Simulation summary

NiH3 [Pm-3m] | MACE-MPA-0 (machine-learned potential) | atomic volume: 4.6 Å³ per atom
C18H12P4 [P-1], at 2 GPa | r²SCAN+D3(BJ) | atomic volume: 10.8 Å³ per atom
Y2Ni4AlSi3 [P-4m2], -1.6% biaxial strain in the (001) plane | BEEF-vdW | atomic volume: 15.1 Å³ per atom
Mg3SeTe2 [P-3m1, #164] | DFT (LDA) | atomic volume: 23.8 Å³ per atom